{"compound": "NaAlSiO4", "space_group": "I-4, tetragonal", "method": "LDA", "remark": "doubtful: it includes the strain energy of another functional's geometry", "E_form [eV atom⁻¹]": -3.05, "lab value": "NaAlSiO4 (nepheline, P63): formation enthalpy = -2092.1 kJ/mol, or -3.0976 eV/atom (298.15 K)"}
{"compound": "Sn2Ge5Te7", "space_group": "R-3m", "method": "LDA", "E_form [eV atom⁻¹]": -0.17}
{"compound": "NbW4PtAl2", "space_group": "Pm, monoclinic", "method": "PET-OMAD-S (machine-learned potential)", "E_form [eV atom⁻¹]": -0.06}
{"compound": "YSc2ZnN", "space_group": "P4/mmm, tetragonal", "method": "MACE-MPA-0 (machine-learned potential)", "E_form [eV atom⁻¹]": -0.92}
{"compound": "V2Pt3S5Se5", "space_group": "P3m1, trigonal", "method": "rev-vdW-DF2", "E_form [eV atom⁻¹]": -0.54}
{"compound": "HfMnCrO6", "space_group": "P312, trigonal", "method": "PBEsol", "E_form [eV atom⁻¹]": -2.42}
{"compound": "Mg6ZnGa2", "space_group": "P-62m", "method": "PBEsol", "E_form [eV atom⁻¹]": -0.12}
{"compound": "MgZnHfO4", "space_group": "Cm, monoclinic", "method": "r2SCAN", "E_form [eV atom⁻¹]": -2.94}
{"compound": "W3Ir", "space_group": "Pm-3n, cubic", "method": "r2SCAN", "E_form [eV atom⁻¹]": -0.01}
{"compound": "AgCu2Al", "space_group": "P4/mmm, tetragonal", "method": "HSE06", "remark": "doubtful: it includes the strain energy of another functional's geometry", "E_form [eV atom⁻¹]": -0.08}
{"compound": "MgIrF6", "space_group": "R-3, rhombohedral", "method": "PBEsol", "E_form [eV atom⁻¹]": -2.22}
{"compound": "Ga5N2P3", "space_group": "R3m, rhombohedral", "method": "PBEsol", "E_form [eV atom⁻¹]": -0.26}
{"compound": "CaYLi2Sn2", "space_group": "P-3m1, trigonal", "method": "HSE06", "E_form [eV atom⁻¹]": -0.67}
{"compound": "Pb4PtSe2Te3", "space_group": "I4mm", "method": "r2SCAN", "E_form [eV atom⁻¹]": -0.38}
{"compound": "Ru6Co4CuNi", "space_group": "P3m1, trigonal", "method": "PET-OMat-S (machine-learned potential)", "E_form [eV atom⁻¹]": 0.11}
{"compound": "Sc6PtAl2", "space_group": "P-62m", "method": "LAK", "remark": "doubtful: it includes the strain energy of another functional's geometry", "E_form [eV atom⁻¹]": -0.56}
{"compound": "Mn2FeCoO4", "space_group": "I-4", "method": "HSE06", "remark": "not the ground state; doubtful: it includes the strain energy of another functional's geometry", "E_form [eV atom⁻¹]": -1.55}
{"compound": "AuAgPdSn", "space_group": "Ama2, orthorhombic", "method": "PBEsol", "E_form [eV atom⁻¹]": -0.22}
{"compound": "Sc3CrN", "space_group": "Pm-3m, cubic", "method": "PET-OMat-S (machine-learned potential)", "remark": "not the ground state", "E_form [eV atom⁻¹]": -0.57}
{"compound": "AgCuZnSiTe4", "space_group": "I-4, tetragonal", "method": "HSE06", "E_form [eV atom⁻¹]": -0.28}
{"compound": "Sr2CdZnO2Se2", "space_group": "P3m1, trigonal", "method": "r2SCAN", "E_form [eV atom⁻¹]": -1.93}
{"compound": "Au5Zn4Pb", "space_group": "P4/mmm, tetragonal", "method": "PBEsol", "E_form [eV atom⁻¹]": -0.17}
{"compound": "Ga3AlBSb5", "space_group": "R3m", "method": "HSE06", "E_form [eV atom⁻¹]": -0.03}
{"compound": "Mo4Cr3WMn4Si4", "space_group": "P-43m, cubic", "method": "r2SCAN", "E_form [eV atom⁻¹]": 0.03}